Crystal & Symmetry & System & Method & Remark & Result \\
\hline
Fe$_{3}$Co$_{4}$Ga & P4/mmm & - & optB86b-vdW+SOC & - & D(E) averaged from about 0.2 eV below to about 0.2 eV above E$_{F}$ 0.568 states/eV per atom; max. atomic spin moment m$_{s}$ 2.767 μ_B; magnitude of the largest atomic orbital magnetic moment 0.063 μ_B \\
CsInBr$_{3}$ & Fm-3m & with the lattice vectors of CsInCl$_{3}$ & AM05 & - & D(E) averaged from about 0.2 eV below to about 0.2 eV above E$_{F}$ 0.187 states/eV per atom \\
MoPd$_{2}$ & Immm & with the lattice vectors of TiPd$_{2}$ & LAK & - & D(E) averaged from about 0.2 eV below to about 0.2 eV above E$_{F}$ 0.691 states/eV per atom; ⟨v$_{F}$⟩ 3.806 10⁵ m/s \\
Nb$_{4}$Ta$_{3}$Mo$_{2}$ & P-3m1 & - & TM & doubtful & D(E) averaged from about 0.2 eV below to about 0.2 eV above E$_{F}$ 1.040 states/eV per atom \\
Fr$_{2}$WOCl$_{5}$ & I4mm & under an applied pressure of 8 GPa & TASK & - & D(E) averaged from about 0.2 eV below to about 0.2 eV above E$_{F}$ 0.367 states/eV per atom \\
LaNiPdAs$_{2}$ & I-4m2 & (110) biaxial strain, ε = +1% & rMS-RPBEl & - & D(E) averaged from about 0.2 eV below to about 0.2 eV above E$_{F}$ 0.407 states/eV per atom; strain-induced change in total energy 1.574 meV per atom; mean in-plane stress σ$_{∥}$ (positive = tensile) 1.359 GPa \\
WNbC2 & Amm2 & - & MS-PBEl & - & D(E) averaged from about 0.2 eV below to about 0.2 eV above E$_{F}$ 0.602 states/eV per atom \\
Zr3Au & Pm-3n & on the lattice of Ti3Au & PBEsol+SOC & - & D(E) averaged from about 0.2 eV below to about 0.2 eV above E$_{F}$ 0.920 states/eV per atom \\
cubic tantalum carbide & - & (110) biaxial strain, ε = -0.8% & HSE06 & - & D(E) averaged from about 0.2 eV below to about 0.2 eV above E$_{F}$ 0.248 states/eV per atom; ⟨v$_{F}$⟩ 11.98 10⁵ m/s; strain-induced change in total energy 3.162 meV per atom; mean in-plane stress σ$_{∥}$ (positive = tensile) -5.923 GPa \\
YAuAgIn & F-43m & - & LDA & - & D(E) averaged from about 0.2 eV below to about 0.2 eV above E$_{F}$ 0.384 states/eV per atom; ⟨v$_{F}$⟩ 7.495 10⁵ m/s \\
VRh & Pm-3m & - & vdW-DF-cx+SOC & - & D(E) averaged from about 0.2 eV below to about 0.2 eV above E$_{F}$ 1.599 states/eV per atom; max. atomic spin moment m$_{s}$ 1.209 μ_B; magnitude of the largest atomic orbital magnetic moment 0.006 μ_B \\
IrCuIn$_{4}$ & P4/mmm & - & BLYP & - & D(E) averaged from about 0.2 eV below to about 0.2 eV above E$_{F}$ 0.527 states/eV per atom \\
ruthenium monoboride & I4$_{1}$md & - & r²SCAN & - & D(E) averaged from about 0.2 eV below to about 0.2 eV above E$_{F}$ 0.609 states/eV per atom; ⟨v$_{F}$⟩ 3.272 10⁵ m/s; Drude ħω_p (rms average over x, y and z) 4.695 eV; ħω_p,ab 5.120 eV; unscreened plasma frequency along c 3.701 eV; directionally averaged resistivity–mean free path product 9.892 10⁻¹⁶ Ω m² \\
HgSbAs & P3m1 & - & HSE06 & - & D(E) averaged from about 0.2 eV below to about 0.2 eV above E$_{F}$ 0.234 states/eV per atom; ⟨v$_{F}$⟩ 8.612 10⁵ m/s; isotropic shear modulus μ (Hill approximation) 9.54 GPa; Young's modulus (Voigt–Reuss–Hill average) 22.95 GPa; elastic tensor component C$_{11}$ 63.29 GPa; elastic tensor component C$_{12}$ 10.17 GPa \\
WRuNi$_{2}$ & P4/mmm & - & MS-B86bl & - & D(E) averaged from about 0.2 eV below to about 0.2 eV above E$_{F}$ 0.738 states/eV per atom; ⟨v$_{F}$⟩ 2.796 10⁵ m/s \\
Ti$_{4}$Ta$_{4}$CrMo & P-1 & (001) biaxial strain, ε = -2.4% & HSE06 & - & D(E) averaged from about 0.2 eV below to about 0.2 eV above E$_{F}$ 0.848 states/eV per atom; strain-induced change in total energy 17.61 meV per atom; mean in-plane stress σ$_{∥}$ (positive = tensile) -7.236 GPa \\
CaY$_{2}$AlO & P4/mmm & - & LDA & - & D(E) averaged from about 0.2 eV below to about 0.2 eV above E$_{F}$ 0.390 states/eV per atom \\
Rh$_{3}$Ag$_{2}$Sb & P-3m1 & (0001) biaxial strain, ε = -1.2% & rMS-RPBEl & - & D(E) averaged from about 0.2 eV below to about 0.2 eV above E$_{F}$ 0.865 states/eV per atom \\
YNi$_{3}$ZnAl & P2/m & - & HSE06 & - & D(E) averaged from about 0.2 eV below to about 0.2 eV above E$_{F}$ 0.465 states/eV per atom \\
Pt$_{3}$TeS$_{5}$ & Cm & uniaxial strain ε = +1.5% along [010] & r²SCAN & - & D(E) averaged from about 0.2 eV below to about 0.2 eV above E$_{F}$ 0.100 states/eV per atom \\
FeNiZn2 & P4/mmm & - & MS-PBEl & - & D(E) averaged from about 0.2 eV below to about 0.2 eV above E$_{F}$ 0.498 states/eV per atom; ⟨v$_{F}$⟩ 4.296 10⁵ m/s; spin polarization near the Fermi level -37.18 %; max. atomic spin moment m$_{s}$ 2.602 μ_B \\
L12 PtNi$_{3}$ & - & (001) biaxial strain, ε = +1% & r2SCAN+rVV10 & - & D(E) averaged from about 0.2 eV below to about 0.2 eV above E$_{F}$ 1.223 states/eV per atom; ⟨v$_{F}$⟩ 2.991 10⁵ m/s; spin polarization near the Fermi level -74.53 %; max. atomic spin moment m$_{s}$ 0.884 μ_B; strain-induced change in total energy 2.303 meV per atom; mean in-plane stress σ$_{∥}$ (positive = tensile) 2.965 GPa \\
Ti3Pd & Pm-3n & - & r²SCAN & doubtful: the average over energy may be far from the value at the Fermi level itself, and can even change the other way & D(E) averaged from about 0.2 eV below to about 0.2 eV above E$_{F}$ 1.272 states/eV per atom \\
BaY$_{2}$S$_{3}$ & P-3m1 & - & SCAN & - & D(E) averaged from about 0.2 eV below to about 0.2 eV above E$_{F}$ 0.374 states/eV per atom \\